| Compound | Symmetry | Theory | Onset of direct absorption at 1 per μm [eV] | Calculated onset above band gap [eV] | Onset of direct absorption at 10 per μm [eV] | Direct absorption at 589 nm [per μm] | Efficiency of an ideal solar cell 0.5 μm thick by direct absorption [%] |
|---|---|---|---|---|---|---|---|
| LiAtO3 | P63 | r2SCAN shifted to the HSE06 gap+SOC | 3.38 | 0.47 | 3.64 | 0.00 | 1.6 |